DFT results

Within hybrid DFT (HSE06), indium vacancy (V_In) in the vicinity of the Al2O3/In0.5Ga0.5As(110) interface (7.0 Å into the In0.5Ga0.5As from interface 2, the lower (110) face of In0.5Ga0.5As against Al2O3, at a site bonded to 4 As) (remark: one site in one model; a metastable level; the defect moves or rebonds away from this site; this method missed its lab check; includes rebonding) is found to have a vertical level above valence band of In0.5Ga0.5As (charge +3 to +2) of 0.74 eV, a relaxation energy after the vertical transition (charge +3 to +2) of 0.38 eV, a vertical level above valence band of In0.5Ga0.5As (charge +2 to +3) of -0.25 eV, a relaxation energy after the vertical transition (charge +2 to +3) of 0.61 eV and a mass-weighted displacement ΔQ between the charge states (+3/+2) of 30.7 amu^½ Å.